Calculated properties

In2GaAlS5O [Cm], -3.6% uniaxial strain along [010] by GGA-PBEsol → mean electron mass 0.19 m_e
tetragonal Pb2InNbO6 [P4/mmm] by GGA-PBEsol (remark: doubtful) → mean electron mass 0.41 m_e
InSe, sheet by PBE+D3(BJ) → mean electron mass 0.18 m_e
rhombohedral BaYbPCl [R3m] by GGA-PBE → mean electron mass 0.48 m_e